With ωB97M-V//ωB97X-D3(BJ), we obtain for the gas-phase dissociation GeMe2Cl → GeMe2 + Cl (remark: not checked against measurements; a structure keeps a stray imaginary mode) a 0 K bond dissociation energy of 3.10 eV. Calculations on the dissociation of SiCl3(OCH2CF3) into SiCl2(OCH2CF3) and Cl in the gas phase with r2SCAN-D4//ωB97X-D3(BJ) (remark: not checked against measurements) yield a 0 K bond dissociation energy of 4.65 eV.